DFT results

HfLi3Na5O6 in R3 was studied in WC (remark: doubtful: it includes the strain energy of another functional's geometry), where its energy of mixing from Li8HfO6 and Na8HfO6 in the R-3 structure equals 9.392 meV/atom. Within PBEsol, Na6Li2HfO6 in P1 (remark: doubtful: the cell and its end members may not have kept one structure) is found to have an energy of mixing from Li8HfO6 and Na8HfO6 in the R-3 structure of -1.368 meV/atom.